First-principles data

Calculations on a surface O atom (bonded to 3 Zr, and to Zr of the adsorbate; 0.8 Å below the adsorbate-free surface's top heavy atom) beside the adsorbed product of the step O-Zr(C5H5)(NMe2)2* + O3 → O-Zr(C5H5)(NMe2)(NMeCH2-OOOH)* (earlier: ZrCp(NMe2)3 binds at O-H and loses NMe2 as HNMe2) on hydroxylated monoclinic ZrO₂(-111) surface (4.5 bridging OH/nm²) (coverage 0.75 per nm²) with r²SCAN+rVV10 (remark: the product may have lower forms) yield a shortest O–Zr bond length of 2.22 Å, a longest O–Zr bond length of 2.37 Å and a length of the O-Zr bond to the adsorbed species of 2.17 Å.